1. reaction Rh(acac)(cod)* → Rh(cod)* + acac* on Rh(111) precovered with 10.2 H per nm², 1.57 nm² cell, acac: acetylacetonate, cod: 1,5-cyclooctadiene: rev-vdW-DF2 (remark: DFT didn't follow the whole path) Rh-O bond length in the transition state (breaking bond) 2.32 Å, magnitude of the imaginary vibrational wavenumber at the saddle point, slab kept rigid 58 cm-1, net QTAIM charge on the adsorbate in the transition state -0.27 e, zero-point energy correction to the forward activation energy -0.05 eV
2. gas-phase ion-pair formation e⁻ + SiEt(OMe)3 → Si(OMe)3⁺ + C2H5⁻ + e⁻: B2GP-PLYP-D3(BJ)//ωB97X-D3(BJ) (remark: not checked against measurements) minimum energy thermochemically required for the reaction at 0 K 10.20 eV
3. Y-doped polar orthorhombic Hf0.5Zr0.5O2 (Pca2₁) with Y on 6.25% of cation sites and charge-compensating vacancies on 1.56% of O sites, (111) film, +3% biaxial strain, Hf15Zr15Y2O63 SQS cell, homogeneous polarization switching via the tetragonal phase: r²SCAN+rVV10 (remark: the tetragonal structure is distorted) volume per cation at the transition state 34.64 Å^3, calculated bandgap energy (at the transition state) 4.05 eV
4. silicon (Fd-3m, no. 227), ordered alloy with Sn on 1 of 32 Si sites, neutral Si31Sn supercell, space group I-43m, (111)[11-2] shear, all other stress components relaxed: PBEsol (remark: not checked against measurements; earlier instabilities weren't tested) theoretical shear strength at the first true-stress peak 6.30 GPa, engineering shear strain γ_m corresponding to the stress maximum 28 %, relative change in ideal shear strength τ_max vs. the pure host -5.9 %
5. (Zn, Zr)-codoped w-Al0.75Sc0.25N with Zn on 8.33% and Zr on 8.33% of cation sites, cell and ions relaxed to zero stress, one Al28Sc12Zr4Zn4N48 SQS cell, single ferroelectric domain: PBEsol (remark: not checked against measurements) stiffness coefficient C11 281 GPa, stiffness coefficient C12 145 GPa, stiffness coefficient C13 131 GPa, stiffness coefficient C33 181 GPa, stiffness coefficient C44 88 GPa
6. hexagonal La2O3 (P-3m1), N on O's site next to a vacancy of La, in its lowest form at each charge: r2SCAN (remark: the supercell may bias an open shell's anisotropy; not checked against measurements) min eig(P_ij), elastic dipole tensor, q = +1, E_F − E_VBM = 0 (positive for expansion) -4.0 eV, elastic dipole P_mid (intermediate eigenvalue, positive for outward expansion of the crystal), charge +1, E_F = VBM -1.7 eV, largest principal value of the elastic dipole tensor in charge state +1 with the Fermi level at the VBM (positive for lattice expansion) 5.1 eV
7. SiO2(101) (α-cristobalite, single SiOH: 4.9 nm⁻²), N atom (in Cl3H3MoN2; bonded to 2 H and N; donating an H bond to O) of the adsorbed product of the step O-MoCl4* + N2H4 → O-MoCl3(NHNH2)* + HCl (earlier: MoCl5 binds at O-H and loses Cl as HCl), coverage 0.61 × 10¹⁴ cm⁻²: HSE06 ΔSCF on r²SCAN+rVV10 geometries (remark: not checked against measurements; the product may have lower forms) N 1s BE shift (reference: N attached to N and 2 H in N2H4 vapor) -0.02 eV
8. amorphous In-Ga-Zn oxide (In:Ga:Zn = 10:1:1), In atom (with a share of the trapped electrons; neighbours O at 2.15, 2.23 and 2.29 Å; nearest metal Zn at 2.72 Å; 3.75 Å from the defect) at interstitial H (charge -1; as a hydroxyl; nearest metals Zn at 2.5 Å, In at 2.6 Å, In at 2.7 Å, In at 3.4 Å and In at 3.6 Å): LAK ΔSCF on r²SCAN geometries (remark: not checked against measurements; a learned potential made the glass; it may ionize in a larger cell; metals trap two of the electrons, and in HSE06 such forms are almost never as stable as charge +1; includes a lasting rearrangement of the glass; without the cell's charged background, about 0.2 eV higher per unit of positive charge) In 3d core-level shift (CLS) from the mean In binding energy in the pristine film -0.48 eV
9. amorphous gallium zinc oxide with an atomic Ga:Zn ratio of 1:5, O atom (of a hydroxyl; neighbours Zn at 2.02 Å (which has 4 O), Zn at 2.08 Å (4 O), Zn at 2.15 Å (4 O); H at 0.973 Å; 0.97 Å from the defect) at interstitial H (charge -1; as a hydroxyl; nearest metals Zn at 2.4 Å, Zn at 2.4 Å, Zn at 2.4 Å, Ga at 2.9 Å and Zn at 2.9 Å): LAK ΔSCF on r²SCAN geometries (remark: a learned potential made the glass; metals trap two of the electrons, and in HSE06 such forms are almost never as stable as charge +1; without the cell's charged background, about 0.2 eV higher per unit of positive charge) O 1s core-level shift (CLS) from the mean O binding energy in the pristine film 2.09 eV
10. amorphous In-Ga-Zn-O (In:Ga:Zn = 5:1:3), O atom (of a hydroxyl; neighbours In at 2.20 Å (which has 6 O), In at 2.29 Å (5 O); H at 0.982 Å; 0.98 Å from the defect) at interstitial H (charge -1; as a hydroxyl; nearest metals In at 2.5 Å, In at 2.6 Å, In at 2.6 Å, In at 2.7 Å and Zn at 3.4 Å): r2SCAN (remark: not checked against measurements; a learned potential made the glass; it may ionize in a larger cell; metals trap two of the electrons, and in HSE06 such forms are almost never as stable as charge +1; includes a lasting rearrangement of the glass; without the cell's charged background, about 0.2 eV higher per unit of positive charge; with the core hole its sign may differ) O 1s XPS binding energy shift (initial-state approximation) referenced to the mean of all O sites in the defect-free film 0.44 eV, ΔE_B(O 1s, initial state) with respect to the same site in the defect-free cell 1.17 eV
11. t-Hf0.5Zr0.5O2 (110) slab in vacuum (P42/nmc, 6 cation layers), indexed with a = 3.6 Å, b = 3.6 Å, c = 5.2 Å, alternating Hf/Zr layers, coverage of 3 H2O per 26 Å² surface cell on each side: r²SCAN+rVV10 (remark: not checked against measurements; some molecules are loosely bound and turn easily; sensitive to the arrangement of H) cation layer 1–2 spacing change vs. bulk (layer 1 on the higher-E_vac side) 0.0 %, cation layer 2–3 spacing change vs. bulk (layer 1 on the higher-E_vac side) -0.3 %, cation layer 3–4 spacing change vs. bulk (layer 1 on the higher-E_vac side) 0.1 %, cation layer 4–5 spacing change vs. bulk (layer 1 on the higher-E_vac side) -0.2 %, cation layer 5–6 spacing change vs. bulk (layer 1 on the higher-E_vac side) 0.0 %
12. individual Mo adatom on Ta(110) at +1.5% (tensile) in-plane biaxial strain: r²SCAN+rVV10 distance to the closest Ta atom at the energetically most favorable site 2.47 Å, z_ad − z_top(clean) at the lowest-energy site 1.65 Å, Bader charge at the lowest-energy site -0.56 e, magnitude of the Hirshfeld atomic spin population N↑ − N↓ of the adatom at the minimum-energy site 0.00 μB